hydroxylated m-ZrO2(-111) with 4.5 bridging OH/nm², (2,4-dimethylpentadienyl)(ethylcyclopentadienyl)ruthenium adsorbed, 1.33 nm² cell | r²SCAN+rVV10 | shortest distance from the molecule's C to the surface's Zr: 2.88 Å | net Bader charge of the adsorbed molecule: 0.01 e